SrCu2Ge2 (P4/nmm) by DFT-r2SCAN -> N(EF) 0.39 per eV per atom
Fe3AgN (Pm-3m) by DFT-r2SCAN -> N(EF) 0.51 per eV per atom